| formula | case | theory | remark | ΔG(TS2, Si–Si cleavage) vs. separated reactants at 25 °C [kJ/mol] |
|---|---|---|---|---|
| Si–Si bond rupture in aqueous medium with HF₂⁻ as the etching species (silicon represented by the cluster SiH(SiH₃)₂–SiH₃) | with 6 extra explicit water molecules and 1 M etchant, via an associative route | PBE0-D3(BJ)/SMD//B3LYP-D4 | this method missed its lab check; no saddle was found, so a constrained structure stands in for it | 139.5 |